DFT results

BaZn<sub>2</sub>Si<sub>2</sub> [I4/mmm] by r2SCAN meta-GGA -> highest phonon energy 47 meV
ScAg<sub>2</sub> [I4/mmm] by r2SCAN meta-GGA -> highest phonon energy 30 meV
ordered In<sub>0.5</sub>Al<sub>0.5</sub>N [Pmc2<sub>1</sub>], p-type transport by PBEsol on HSE06 bands with spin–orbit coupling -> highest phonon energy 100 meV
InSb2Te4 [R-3m] by r2SCAN meta-GGA -> highest phonon energy 20 meV
CaIrSn<sub>2</sub> [Cmcm] by r2SCAN meta-GGA -> highest phonon energy 26 meV
ε-Ni<sub>3</sub>N by r2SCAN meta-GGA -> highest phonon energy 78 meV
ErCoSi2 [Cmcm] by r2SCAN meta-GGA -> highest phonon energy 55 meV
CaZn4 [I4/mmm] by r2SCAN meta-GGA -> highest phonon energy 27 meV
BaPt<sub>2</sub>Ga<sub>4</sub> [Immm] by PBEsol with spin–orbit coupling -> highest phonon energy 27 meV
δ-NiIn [Pm-3m] by r2SCAN meta-GGA -> highest phonon energy 25 meV
NaBa<sub>2</sub>O [Cmme] by r2SCAN meta-GGA -> highest phonon energy 49 meV
CaMgAg [Pnma] by r2SCAN meta-GGA -> highest phonon energy 28 meV
Hf<sub>2</sub>V<sub>3</sub>Co [R-3m] by r2SCAN meta-GGA -> highest phonon energy 41 meV
Sr<sub>2</sub>CuO<sub>4</sub> [I4/mmm] by r2SCAN meta-GGA -> highest phonon energy 70 meV
hexagonal RhB by r2SCAN meta-GGA -> highest phonon energy 83 meV
V<sub>2</sub>H [I4<sub>1</sub>/amd] by r2SCAN meta-GGA -> highest phonon energy 240 meV
HfPdPtAu [I-4m2] by PBEsol with spin–orbit coupling -> highest phonon energy 23 meV
Pt<sub>6</sub>CuGa [Fm-3m] by PBEsol with spin–orbit coupling -> highest phonon energy 27 meV
hexagonal ErNi4B [P6/mmm] by r2SCAN meta-GGA -> highest phonon energy 81 meV
C15 ZrW<sub>2</sub> by PBEsol with spin–orbit coupling -> highest phonon energy 33 meV
ordered Ga<sub>0.25</sub>Al<sub>0.75</sub>Sb [P-43m], p-type transport by PBEsol on HSE06 bands with spin–orbit coupling -> highest phonon energy 41 meV
C11b WSi<sub>2</sub> by PBEsol with spin–orbit coupling -> highest phonon energy 57 meV
Ni<sub>8</sub>Ge<sub>2</sub>B<sub>3</sub> [Pmmn] by GGA-PBEsol -> highest phonon energy 95 meV
wurtzite AlN [P63mc], electrons by PBEsol on HSE06 bands -> highest phonon energy 115 meV